Computed values

MoSn2Ba3O9 in C2/m was studied in HSE06 hybrid DFT, where its computed E_gap equals 1.72 eV.